DFT results

Hf2Mo (C2/m), on the lattice of Ti2Mo by r2SCAN meta-GGA → average nearest-neighbor distance 2.648 Å, ⟨d⟩ from the Hf site to its 14 NNs 2.958 Å
KHgBr3 (Pm-3m, No. 221) by optB88-vdW → heat of formation -1.35 eV/atom; vs measured: KHgBr3 (phase not stated): formation enthalpy -550.2 kJ/mol
ScAuGa (P-62m) by DFT (PBEsol) → cell volume per atom 17.8 Å3/atom
C14H12Ag2F6N4S4 (P-1, No. 2) by rVV10 → softest optical mode frequency at q = 0 (negative if unstable) 33.20 cm⁻¹
NbPd7 (Fm-3m, No. 225), pressure: 3 GPa by LAK → density of states N(E) averaged over approximately EF ± 0.2 eV 0.732 states/eV per atom
BaSb4O6 (P4/mmm, No. 123) by DFT (PBEsol) → cell volume per atom 15.8 Å3/atom
hcp Cu, biaxially strained by +3% in the (0001) plane by r2SCAN meta-GGA (remark: without LO-TO splitting) → highest optical phonon frequency at Γ 255 cm⁻¹
HfSnPtTe6 (P3m1, No. 156), pressure: 1.5 GPa by rev-vdW-DF2 → density of states N(E) averaged over approximately EF ± 0.2 eV 0.456 states/eV per atom
In6N2P3As (P3m1, No. 156) by DFT (PBEsol) → elastic stiffness coefficient c44 25.42 GPa, νH 0.326, hardness (Vickers, empirical estimate) 4.323 GPa, longitudinal acoustic velocity (polycrystalline average) 4.498 km s⁻¹, transverse sound velocity vt of the polycrystalline aggregate 2.284 km s⁻¹, ΘD (elastic) 270.7 K
Pb2FeH6 (Fm-3m, No. 225) by HSE06 hybrid DFT → heat of formation 0.27 eV/atom
Pd3Au2Ga2 (C2/m, No. 12), uniaxial [001] strain of -2% by r2SCAN meta-GGA (remark: doubtful: the cells may differ in a second way, such as a distortion that only some of them made, so their differences needn't come from the stated change) → lattice parameter a 8.232 Å, cell length b 4.002 Å, mass per unit volume 12.60 g/cc, average nearest-neighbor distance 2.573 Å, minimum first-shell coordination distance d_min of Pd 2.498 Å, distance from Pd to its farthest first-shell neighbor 3.387 Å
VCoNiSi3 (R3m, No. 160), uniaxial [1-100] strain of +2.25% by r2SCAN meta-GGA → unit-cell edge length c 18.80 Å, mass per unit volume 5.340 g/cc, average nearest-neighbor distance 2.319 Å, minimum first-shell coordination distance d_min of Si 2.313 Å, distance from Si to its farthest first-shell neighbor 2.711 Å, mean transverse normal strain -0.542 %
Fe4C2AsSe (P-6m2, No. 187) by r2SCAN meta-GGA → calculated electronic band gap 0.00 eV
BS (P63/mmc) by rev-vdW-DF2 → density of states N(E) averaged over approximately EF ± 0.2 eV 0.187 states/eV per atom, average vF 10.45 10⁵ m/s, ΔE (vs. R-3m phase) 1287 meV atom⁻¹
CaMnSb2 (P4/nmm, No. 129), biaxially strained by +3% in the (001) plane by DFT (PBEsol) → maximum local spin moment 3.482 μ_B, E(ε) − E(0) 14.05 meV atom⁻¹, average of the two in-plane principal stresses (tension taken as positive) 2.988 GPa
LiS2 (Pa-3) by r2SCAN meta-GGA → density of states N(E) averaged over approximately EF ± 0.4 eV 0.903 states/eV per atom
Cs6OS2 (P-3m1, No. 164), pressure: 0.5 GPa by r2SCAN meta-GGA → cell volume per atom 36.0 Å3/atom
FeNi9Li2 (P4/mmm, No. 123), at the lattice parameters of FeNi9Cu2 by r2SCAN meta-GGA → magnetic moment per atom 0.70 μ_B/atom
Hf3InP (Cmcm, No. 63), uniaxial [010] strain of +1.6% by MACE-MPA-0 (machine-learned potential) → cell volume per atom 20.8 Å3/atom
InAlS2 (I-42d, No. 122) by DFT-LDA (remark: doubtful: it relaxed to a cell whose proportions differ from the given one's by over 8%) → directionally averaged hole effective mass (harmonic mean) 0.418 m0
Mn2AlB2 MAB phase (Cmmm) by LDA (VWN) → magnetic moment per atom 0.11 μ_B/atom
PtCo3Al4 (P4/mmm) by r2SCAN meta-GGA → K0 202 GPa
Ta3MoN2 (P3m1, No. 156), biaxially strained by -3% in the (0001) plane by rMS-RPBEl → cell volume per atom 12.8 Å3/atom
HfNb2Mo (Immm, No. 71) by HSE06 hybrid DFT (remark: doubtful: it includes the strain energy of another functional's geometry) → heat of formation -0.05 eV/atom